Computed values

crystal; method; remark; specific grain boundary energy [J/m2]
the Σ41 (540)[001] symmetric tilt grain boundary in fcc Cu; PBEsol; "the same calculation in r2SCAN missed its lab check; a lower structure may exist; may depend on the cell's size"; 0.610